Calculated properties

formula & functional & remark & result \\
\hline
a-Si0.89B0.06Al0.05O0.873N0.714 & r²SCAN+rVV10 & a learned potential made the glass & average BEC of Al 2.74 e; average BEC of B 2.02 e; average BEC of N -2.16 e; average BEC of O -1.81 e; average BEC of Si 3.21 e \\
a-Hf0.65Al0.35O0.73N0.73 & r²SCAN+rVV10 & a learned potential made the glass & average BEC of Al 2.94 e; average BEC of Hf 4.68 e; average BEC of N -3.10 e; average BEC of O -2.51 e \\
a-Sb8Se92 & r²SCAN+rVV10 & a learned potential made the glass & average BEC of Sb 2.66 e; average BEC of Se -0.23 e \\
amorphous 70.9In2O3-29.1SiO2 (mol%) & r²SCAN+rVV10 & a learned potential made the glass & average BEC of In 3.25 e; average BEC of O -2.05 e; average BEC of Si 3.25 e \\
a-Ge38As19Se43 & r²SCAN+rVV10 & a learned potential made the glass & average BEC of As -0.10 e; average BEC of Ge 2.00 e; average BEC of Se -1.70 e \\
amorphous In55Zn24Sn21 oxide & r²SCAN+rVV10 & a learned potential made the glass & average BEC of In 3.26 e; average BEC of O -2.13 e; average BEC of Sn 4.00 e; average BEC of Zn 2.17 e \\
amorphous 84.4HfO2-15.6Lu2O3 (mol%) & r²SCAN+rVV10 & a learned potential made the glass & average BEC of Hf 4.90 e; average BEC of Lu 3.76 e; average BEC of O -2.46 e \\
amorphous Hf50Y26Si24 oxide & r²SCAN+rVV10 & a learned potential made the glass & average BEC of Hf 4.78 e; average BEC of O -2.25 e; average BEC of Si 3.43 e; average BEC of Y 3.87 e \\
a-B0.66Zr0.16Al0.13Si0.05O0.836N0.513 & r²SCAN+rVV10 & a learned potential made the glass & average BEC of Al 2.88 e; average BEC of B 2.15 e; average BEC of N -2.15 e; average BEC of O -1.89 e; average BEC of Si 3.38 e; average BEC of Zr 4.60 e \\
amorphous As24S76 & r²SCAN+rVV10 & a learned potential made the glass & average BEC of As 1.78 e; average BEC of S -0.56 e \\
amorphous 66.7SiO2-20K2O-8.7B2O3-4.7Na2O (mol%) & r²SCAN+rVV10 & a learned potential made the glass; the cells have voids & average BEC of B 2.05 e; average BEC of K 1.16 e; average BEC of Na 1.04 e; average BEC of O -1.58 e; average BEC of Si 2.98 e \\
amorphous 28.8Al2O3-22.7Nb2O5-27.3MgO-21.2HfO2 (mol%) & r²SCAN+rVV10 & a learned potential made the glass & average BEC of Al 3.01 e; average BEC of Hf 4.75 e; average BEC of Mg 2.22 e; average BEC of Nb 5.31 e; average BEC of O -2.14 e \\
amorphous 89SiO2-11TiO2 (mol%) & r²SCAN+rVV10 & a learned potential made the glass & average BEC of O -1.68 e; average BEC of Si 3.32 e; average BEC of Ti 3.71 e \\
amorphous 58.1CaO–27.1Al2O3–7.9SiO2–6.9MgO (mol%) & r²SCAN+rVV10 & a learned potential made the glass & average BEC of Al 2.49 e; average BEC of Ca 2.32 e; average BEC of Mg 1.92 e; average BEC of O -1.88 e; average BEC of Si 2.91 e \\
amorphous 44.9Al2O3-40.6SiO2-14.5ZrO2 (mol%) & r²SCAN+rVV10 & a learned potential made the glass & average BEC of Al 2.82 e; average BEC of O -1.83 e; average BEC of Si 3.22 e; average BEC of Zr 4.42 e \\
amorphous 74ZrO2-26SiO2 (mol%) & r²SCAN+rVV10 & a learned potential made the glass & average BEC of O -2.31 e; average BEC of Si 3.68 e; average BEC of Zr 4.99 e \\
amorphous Si71Mg29 oxide & r²SCAN+rVV10 & a learned potential made the glass & average BEC of Mg 2.02 e; average BEC of O -1.65 e; average BEC of Si 3.15 e \\
amorphous 70.1ZnO-29.9Ga2O3 (mol%) & r²SCAN+rVV10 & a learned potential made the glass & average BEC of Ga 2.86 e; average BEC of O -1.98 e; average BEC of Zn 2.08 e \\
amorphous 53.7Ta2O5-31.5Y2O3-14.8ZrO2 (mol%) & r²SCAN+rVV10 & a learned potential made the glass & average BEC of O -2.41 e; average BEC of Ta 5.69 e; average BEC of Y 4.10 e; average BEC of Zr 5.29 e \\
a-Hf0.8Lu0.2O0.76N0.76 & r²SCAN+rVV10 & a learned potential made the glass & average BEC of Hf 4.76 e; average BEC of Lu 3.83 e; average BEC of N -3.31 e; average BEC of O -2.71 e \\
a-Si0.95Ca0.05O0.743N0.805 & r²SCAN+rVV10 & a learned potential made the glass & average BEC of Ca 2.44 e; average BEC of N -2.24 e; average BEC of O -1.89 e; average BEC of Si 3.25 e \\
amorphous Ga39Sn39Zn22 oxide & r²SCAN+rVV10 & a learned potential made the glass & average BEC of Ga 3.03 e; average BEC of O -2.05 e; average BEC of Sn 4.04 e; average BEC of Zn 2.23 e \\
a-Ge35Te34S31 & r²SCAN+rVV10 & a learned potential made the glass & average BEC of Ge 2.33 e; average BEC of S -1.85 e; average BEC of Te -0.71 e \\
amorphous N55Si45 at 2.714 g/cm³ & r²SCAN+rVV10 & a learned potential made the glass & average BEC of N -2.51 e; average BEC of Si 3.08 e \\
amorphous Hf64Al18Zr18 oxide & r²SCAN+rVV10 & a learned potential made the glass & average BEC of Al 3.07 e; average BEC of Hf 4.94 e; average BEC of O -2.43 e; average BEC of Zr 5.05 e \\
amorphous 33.3La2O3-53.3HfO2-13.3PbO (mol%) & r²SCAN+rVV10 & a learned potential made the glass & average BEC of Hf 4.83 e; average BEC of La 4.19 e; average BEC of O -2.62 e; average BEC of Pb 2.90 e \\
amorphous 52.5ZnO-38.3SnO2-9.3Ga2O3 (mol%) & r²SCAN+rVV10 & a learned potential made the glass & average BEC of Ga 2.94 e; average BEC of O -2.04 e; average BEC of Sn 3.94 e; average BEC of Zn 2.17 e \\
amorphous 39Al2O3-30.5La2O3-30.5HfO2 (mol%) & r²SCAN+rVV10 & a learned potential made the glass & average BEC of Al 2.72 e; average BEC of Hf 4.68 e; average BEC of La 4.05 e; average BEC of O -2.23 e \\
amorphous Hf61Ti39 oxide & r²SCAN+rVV10 & a learned potential made the glass & average BEC of Hf 5.22 e; average BEC of O -2.56 e; average BEC of Ti 4.91 e \\
a-Sb20Ge16Se64 & r²SCAN+rVV10 & a learned potential made the glass & average BEC of Ge 2.51 e; average BEC of Sb 2.88 e; average BEC of Se -1.53 e \\
amorphous 76.8ZnO-8.1Ga2O3-15.1WO3 (mol%) & r²SCAN+rVV10 & a learned potential made the glass & average BEC of Ga 2.89 e; average BEC of O -2.02 e; average BEC of W 5.37 e; average BEC of Zn 2.19 e \\
amorphous 25.8La2O3-40.3TiO2-34HfO2 (mol%) & r²SCAN+rVV10 & a learned potential made the glass & average BEC of Hf 4.85 e; average BEC of La 4.29 e; average BEC of O -2.51 e; average BEC of Ti 4.50 e \\